Calculated properties

A-lanthana was studied in DFT-PBE, where its static dielectric constant equals 30.1. Experiment gives it a static permittivity of 30 (approximate).
vanadium monotelluride (VTe) (space group Cmcm, no. 63) was studied in DFT (LDA), where its largest spin moment on one atom equals 1.727 μB.
aluminum monoselenide (AlSe) (space group C2/m, no. 12) was studied in optB88-vdW, where its volume equals 26.8 Å³/atom.
Within DFT (r2SCAN), the tin germanide SnGe (space group P6₃/mmc, no. 194) (remark: doubtful) is found to have a density of states within about 0.2 eV of the Fermi level of 0.445 states/eV per atom and an energy relative to the F222 structure of 17.25 meV/atom.
the niobium molybdenum nitride NbMoN₂ (space group Pmm2, no. 25) was studied in PET-OMat-S (machine-learned potential), where its volume equals 10.6 Å³/atom.
An ultrathin sheet of hafnium zirconium sulfide HfZrS₄ (biaxial strain ε∥ = +1.5%) was studied in DFT-PBE, where its ionization potential equals 6.46 eV.
Within DFT-PBEsol, strontium gallium tantalate (Sr₂GaTaO₆) (space group I4/m, no. 87) (uniaxial ε_[001] = -3%, ε⊥ = 0) is found to have a calculated band gap of 4.16 eV.
the strontium hafnium zirconium oxide Sr₂HfZrO₆ (space group I4/m, no. 87) was studied in DFT (LDA), where its calculated band gap equals 3.88 eV.